First-principles data

At the r2SCAN+D3(BJ) level, SbN9 [#148] (at 0.5 GPa) shows an optical transition energy (median) of 5.808 eV.